First-principles data

At the DFT (r2SCAN) level, Ca2Ge2O8 (#2) shows a ρ of 3.52 g/cm^3, an E_compound − E_competing phases of 85 meV per atom and a crystal binding energy relative to isolated atoms of 4.92 eV per atom.
At the DFT (r2SCAN) level, CoMn2Zn (#44) shows an E_form of -0.12 eV per atom.